LuOBr (Pmmn, #59)
functional: r2SCAN+D3(BJ)
m<sub>e</sub>*: 0.48 mₑ

C<sub>2</sub>N<sub>4</sub>O<sub>4</sub>S<sub>3</sub> (C2/c, #15)
functional: rVV10
m<sub>e</sub>*: 2.89 mₑ

Bi<sub>2</sub>SrO<sub>4</sub> (C2/m, #12), under biaxial strain of -3% in the (100) plane, other dimensions fixed
functional: r2SCAN+D3(BJ)
m<sub>e</sub>*: 0.49 mₑ

Cs2Cu2HfSe4 (C222)
functional: LDA
remark: doubtful
m<sub>e</sub>*: 0.55 mₑ